Simulation summary

Ti2V5W5 (P3m1, #156), neutral Ti vacancy (14-fold site), cell size N_atoms = 36 / DFT-PBEsol / near-Fermi-level density of states (DOS, window half-width ≈ 0.4 eV): 1.186 states/eV per atom
TiIr4Al5 (P4/mmm), (110) surface, 8.3 Å film / r²SCAN+SOC / near-Fermi-level density of states (DOS, window half-width ≈ 0.2 eV): 0.475 states/eV per atom
Hf2RuSi2 (C2/m) / PET-OMAD-S (machine-learned potential) (remark: without LO-TO splitting) / highest-frequency Γ mode without LO–TO splitting: 434 cm^-1
In2GeTe (I-42d, #122), Sn dopant on a Ge site, site fraction 1/8 / DFT-r2SCAN / computed HOMO-LUMO gap: 0.124 eV